First-principles data

| Formula | Space group | System | Theory | Remark | Result |
|---|---|---|---|---|---|
| Sn3SSe5 | Cm | - | r2SCAN+D3(BJ) | - | lattice parameter along the a axis 14.03 Å; b 3.799 Å; unit-cell edge length c 9.034 Å; density 5.600 g/cm^3; mean distance to the closest neighbouring atom 2.664 Å; β (conventional cell) 105.4 ° |
| ordered MgAl0.25In0.75 | R-3m | - | DFT (PBEsol) | - | electronic DOS in a window of about ±0.4 eV centered on the Fermi energy 0.396 states/eV per atom; maximum phonon frequency at Γ (simulation cell) 259.0 cm^-1; excess enthalpy over a mechanical mixture of R-3m MgAl and R-3m MgIn 17.08 meV per atom |
| CrB-type CaSi | - | Sb incorporated on the Si sublattice, dopant: Sb, 12.5% | DFT (PBEsol) | - | lattice parameter along the a axis 4.517 Å; b 10.79 Å; unit-cell edge length c 3.897 Å; doped-site bond distance d_avg, averaged over the 2 nearest neighbours 2.717 Å; volume change per atom 2.861 % |
| ordered InGaSb0.75As0.25Bi | R3m | - | PET-OMAD-S (machine-learned potential) | - | K0 41 GPa |
| Ag6Al5InO12 | P-31m | - | DFT (PBEsol) | - | V/N 11.5 Å³/atom |
| MgS | - | (001) surface slab, roughly 10 Å in thickness, outermost Mg sites occupied by Sn | DFT (r2SCAN) | - | CBM depth below vacuum 3.58 eV |
| PbHgS2 | R3m | (11-20) surface, 4.1 Å film | DFT (PBEsol) | - | ionization potential (IP) 5.24 eV |
| Al4TaNb3O16 | Immm | neutral Al vacancy (site 1 of 2), 24-atom cell, from the pure elements | DFT-LDA | doubtful: it includes the strain energy of another functional's geometry | defect formation enthalpy ΔHf 12.56 eV |